Within r2SCAN+rVV10, an O atom (in C2F3O2; bonded to C, and to Si of the surface) of reacted CF3COOH (split into C2F3O2 (on Si) and H (on O)) on dried a-SiO2 with strained, exposed Si atoms and 1.4 free OH groups per nm² (surface coverage 0.69 nm⁻²) (remark: one small patch, and a learned potential made the glass; the surface is metastable, as it has a lower form; other products may be lower) is found to have a bond length O-C of 1.33 Å, a bond length O-Si (to the surface) of 1.67 Å and a height above the adsorbate-free surface's top heavy atom of 0.5 Å.

Within r2SCAN+rVV10, an O atom (bonded to C; accepting an H bond from O) of gaseous hexafluoroacetylacetone (enol) (Hhfac) (isolated molecular species) is found to have a bond length O-C of 1.23 Å and a hydrogen-bond length from H to its acceptor (accepted from O) of 1.60 Å.

Carbon substituting for nitrogen paired with an interstitial oxygen atom in β-Si3N4 [P63/m] (defect charge 0, Cs point symmetry) was studied in HSE06 at r2SCAN's lattice, where its bond length O-C (at the defect) equals 1.364 Å.

Within r2SCAN+rVV10, an O atom (bonded to C, and to Al and Ru of the surface) of intact adsorbed CF3COOH on bare RuAl(110) (coverage 1.00 per nm²) is found to have a bond length O-C of 1.36 Å, a bond length O-Al (to the surface) of 1.93 Å, a bond length O-Ru (to the surface) of 2.23 Å and a height above the adsorbate-free surface's top heavy atom of 1.6 Å.

An O atom (bonded to C) of gaseous benzaldehyde (isolated molecular species) was studied in r2SCAN+rVV10, where its bond length O-C equals 1.21 Å.

An O atom (in CHO2; bonded to C, and to Zr of the surface; one of 2 alike) of reacted HCOOH (split into CHO2 (on Zr) and H (on O)) on ZrO2(-111) (monoclinic, clean surface) (surface coverage 0.75 nm⁻²) was studied in r2SCAN+rVV10 (remark: other products may be lower), where its bond length O-C equals 1.26 Å, its bond length O-Zr (to the surface) equals 2.20 Å and its height above the adsorbate-free surface's top heavy atom equals 0.8 Å.

An O atom (in C3H6O2; bonded to C, and to Si of the surface) of reacted EtCOOH (inserted into a surface Si-Si bond) on OH/H-terminated Si(100)-(2×1) (one of each per dimer, all OH on the same side of the dimer row) (surface coverage 0.85 nm⁻²) was studied in r2SCAN+rVV10 (remark: other products may be lower), where its bond length O-C equals 1.39 Å, its bond length O-Si (to the surface) equals 1.66 Å and its height above the adsorbate-free surface's top heavy atom equals -0.4 Å.

Within r2SCAN+rVV10, an O atom (bonded to C, and to 2 Mo of the surface) of intact adsorbed tBuCOOH on Mo(110)-(2×1) with 0.5 ML of O in threefold hollow sites (surface coverage 0.89 nm⁻²) is found to have a bond length O-C of 1.27 Å, a shortest bond length O-Mo (to the surface) of 2.22 Å, a longest bond length O-Mo (to the surface) of 2.40 Å and a height above the adsorbate-free surface's top heavy atom of 0.8 Å.

An O atom (bonded to C, and to Ir of the surface) of intact adsorbed acetone on Ir(111)-(2×2) with 0.25 ML of O in fcc sites (surface coverage 0.98 nm⁻²) was studied in r2SCAN+rVV10, where its bond length O-C equals 1.24 Å, its bond length O-Ir (to the surface) equals 2.12 Å and its height above the adsorbate-free surface's top heavy atom equals 0.9 Å.

Within r2SCAN+rVV10, an O atom (in C2H3O2; bonded to C, and to Ga of the surface; one of 2 alike) of reacted acetic acid (split into C2H3O2 (on Ga) and H (on N)) on GaN(10-10) (clean surface) (surface coverage 1.01 nm⁻²) (remark: other products may be lower) is found to have a bond length O-C of 1.26 Å, a bond length O-Ga (to the surface) of 1.96 Å and a height above the adsorbate-free surface's top heavy atom of 1.7 Å.

Within r2SCAN+rVV10, an O atom (bonded to C, and to Ru of the surface; one of 3 alike) of intact adsorbed W(CO)6 on adsorbate-free Ru(0001) (surface coverage 0.99 nm⁻²) (remark: at best metastable, as a reacted form is lower) is found to have a bond length O-C of 1.24 Å, a bond length O-Ru (to the surface) of 2.20 Å and a height above the adsorbate-free surface's top heavy atom of 2.1 Å.

An O atom (in C2F3O2; bonded to C; accepting an H bond from O) of reacted CF3COOH (split into C2F3O2 (on Al) and H (on O)) on clean α-Al2O3(0001) slab (surface coverage 0.73 nm⁻²) was studied in r2SCAN+rVV10 (remark: other products may be lower), where its bond length O-C equals 1.22 Å, its hydrogen-bond length from H to its acceptor (accepted from O) equals 1.66 Å and its height above the adsorbate-free surface's top heavy atom equals 2.3 Å.